Task: estimate the HSE06 hybrid DFT result for Rb2CsNbO4 in I-42m (remark: doubtful).
Answer: direction-averaged hole mass mh (harmonic mean) 3.140 m_0

Q: What does r2SCAN meta-GGA give for Cs2Ca2PAs in I-4m2 (remark: doubtful)?
A: The direction-averaged hole mass mh (harmonic mean) is 1.286 m_0.

Q: What does HSE06+D3 give for CF5NS2 in P-1 (remark: doubtful)?
A: The direction-averaged hole mass mh (harmonic mean) is 6.397 m_0.

Q: What does r²SCAN+D3(BJ) give for TiNBr in R-3m (under biaxial strain of -0.75% in the (0001) plane)?
A: The direction-averaged hole mass mh (harmonic mean) is 0.997 m_0, the strain energy is 1.495 meV/atom and the average of the two in-plane principal stresses (tension taken as positive) is -1.867 GPa.